Computed values

Task: estimate the r²SCAN result for gamma-AlLiO2 ((001) plane strained biaxially by +0.8%).
Answer: conduction-band effective mass 0.48 m_0

Task: estimate the PBEsol result for ordered Mg0.5Zn0.5O (#156).
Answer: conduction-band effective mass 0.26 m_0